Simulation summary

| Crystal | Case | Theory | Remark | Shortest bond from adsorbate H to surface Mo [Å] | Largest change in Si-H bond length on adsorption [Å] |
|---|---|---|---|---|---|
| SiH4 adsorbed on the Mo(110)(2×1)-O surface with O in threefold hollows at 1/2 ML | adsorbed as the whole molecule, 0.89 per square nanometre | r²SCAN+rVV10 | at best metastable, as a reacted form is lower in r2SCAN+rVV10 | 1.98 | 0.069 |